First-principles data

Q: What does SevenNet-l3i5 (machine-learned potential) give for intermetallic CoNi<sub>3</sub>Al<sub>8</sub> (P4/mmm)?
A: The bulk modulus B is 107 GPa.